At the r2SCAN level, Cu6Ge in R-3m (at a pressure of 4 GPa) shows a density of states N(E) averaged over approximately EF ± 0.2 eV of 0.270 states/eV per atom. At the PBEsol level, W2IrPt in Pmmm shows a ΔHf of -0.3 eV/atom. At the rMS-RPBEl level, Ba4Au4AsPBi2 in P-6m2 (remark: doubtful: it includes the strain energy of another functional's geometry) shows a ΔHf of -0.9 eV/atom. According to r2SCAN, CdRuNi2C in P4/mmm (under uniaxial strain of +1.5% in the [100] direction) has a unit-cell edge length c of 3.962 Å, a crystallographic density Dx of 9.426 g/cm^3, a mean nearest-neighbour distance of 2.116 Å, a distance from cadmium to the closest atom in its first coordination shell of 2.761 Å, a maximum distance from Cd to its first-shell neighbors of 2.796 Å and a mean transverse normal strain of -0.422 %. According to BEEF-vdW, Mg2MnSe3 in Imm2 (remark: doubtful: it includes the strain energy of another functional's geometry) has a ΔHf of -1.0 eV/atom. At the PBEsol level, Sn2Pb2GeSTe4 in Imm2 (-1% isotropic strain within the (001) plane) (remark: doubtful) shows an average electron effective mass of 0.19 m₀. At the PBEsol level, Mn5Ga2Sn in I-4m2 (remark: not the ground state) shows a ΔHf of 0.1 eV/atom. At the HSE06+D3(BJ) level, C12H8Br2AuN4 in P-1 (remark: doubtful: a missing or small moment may come from starting with too little spin, or none) shows a density of states N(E) averaged over approximately EF ± 0.4 eV of 0.104 states/eV per atom. According to PET-OMat-S (machine-learned potential), ZrTi3Co2Pb2 in Pm has a bulk modulus K of 98 GPa. According to HSE06@PBE, BaAl2ZrO6 in R32 (at a pressure of 6 GPa) has a theoretical VBM–CBM gap of 5.0 eV. According to HSE06+D3(BJ), WV2S4Se2 in P-6m2 has a theoretical VBM–CBM gap of 0.0 eV. At the HSE06 level, Sc2FeAlC in P4/mmm (at a pressure of 6 GPa) shows a density of states N(E) averaged over approximately EF ± 0.2 eV of 0.313 states/eV per atom. At the LAK level, NaAgCdSeS in P3m1 (under uniaxial strain of +1.5% in the [1-100] direction) shows a theoretical VBM–CBM gap of 0.4 eV. At the PET-OMAD-S (machine-learned potential) level, ordered HgS0.6Se0.4 in Cm (ε = +2.4% along [010], all other strain components zero) shows a strain energy Es of 3.790 meV atom⁻¹ and a σ_uniaxial (tensile > 0) of 1.879 GPa. At the r2SCAN+rVV10 level, CrRhPtPd in P4mm shows a density of states N(E) averaged over approximately EF ± 0.4 eV of 0.821 states/eV per atom and a largest local magnetic moment (spin contribution) of 2.777 μ_B. At the TM level, URh2Si2 in Fmmm (+2.25% isotropic strain within the (110) plane) shows a density of states N(E) averaged over approximately EF ± 0.4 eV of 0.948 states/eV per atom and a largest local magnetic moment (spin contribution) of 2.024 μ_B. When unstrained URh2Si2 (ThCr2Si2 type, I4/mmm) is measured, the ordered moment is 2 μB (for U).